Crystal; Symmetry; System; Functional; Remark; Result
Bi3GaS3Se3; Pm; -; rev-vdW-DF2; -; hole conductivity effective mass (directional harmonic mean) 0.577 m_0
CrAgO3F; C2/m; 2D sheet, 2-layer stack; HSEsol; doubtful; hole conductivity effective mass (directional harmonic mean) 4.658 m_0
Sc2C3N6; R32; -; r²SCAN+rVV10; -; hole conductivity effective mass (directional harmonic mean) 0.915 m_0
Au2Ca3SrO4Cl2; Pm; -; r²SCAN; doubtful; hole conductivity effective mass (directional harmonic mean) 5.847 m_0
Sn3ZrO8; Immm; -; r²SCAN; -; "hole conductivity effective mass (directional harmonic mean) 1.611 m_0; excess enthalpy over a mechanical mixture of P42/mnm SnO2 and P42/mnm ZrO2 20.80 meV/atom"
Sb2H8IBr; P4mm; -; LAK; -; hole conductivity effective mass (directional harmonic mean) 0.685 m_0
BiMgBaH; P3m1; -; LDA; -; hole conductivity effective mass (directional harmonic mean) 0.407 m_0
Au2AsPO8; C2; -; HSE; -; "hole conductivity effective mass (directional harmonic mean) 2.400 m_0; excess enthalpy over a mechanical mixture of C2/c AuPO4 and C2/c AuAsO4 4.561 meV/atom"
NbMg2N3; C2/c; -; GGA-PBEsol; -; "hole conductivity effective mass (directional harmonic mean) 0.648 m_0; arithmetic mean of the Voigt and Reuss shear moduli 71.25 GPa; isotropic Young's modulus in the Voigt–Reuss–Hill (VRH) scheme 185.1 GPa; ν_VRH 0.299; polycrystalline longitudinal elastic wave velocity vl 7.713 km/s; polycrystalline transverse sound velocity 4.130 km/s"
LaBS3; P2_1/m; -; TASK; -; hole conductivity effective mass (directional harmonic mean) 0.595 m_0
SnZrS4; Pmn2_1; 2D sheet, 2-layer stack; rev-vdW-DF2; doubtful: the gap is so narrow that the bands may be inverted; hole conductivity effective mass (directional harmonic mean) 0.339 m_0
Ga2In3P5; Imm2; -; r²SCAN; -; hole conductivity effective mass (directional harmonic mean) 0.204 m_0
LuScO3; P63/mmc; -; vdW-DF-cx; doubtful; hole conductivity effective mass (directional harmonic mean) 0.869 m_0
Ag2Al2S3Te; C2; -; r²SCAN; doubtful; hole conductivity effective mass (directional harmonic mean) 1.373 m_0
Cs5CuBi2; R-3m; -; GGA-PBEsol; -; "hole conductivity effective mass (directional harmonic mean) 0.745 m_0; arithmetic mean of the Voigt and Reuss shear moduli 4.33 GPa; isotropic Young's modulus in the Voigt–Reuss–Hill (VRH) scheme 11.70 GPa; elastic stiffness coefficient c11 23.96 GPa; elastic stiffness coefficient c12 10.53 GPa; elastic stiffness coefficient c13 4.13 GPa"
In2Al2PSb2As; Cmm2; -; GGA-PBEsol; doubtful: the gap is so narrow that the bands may be inverted; hole conductivity effective mass (directional harmonic mean) 0.082 m_0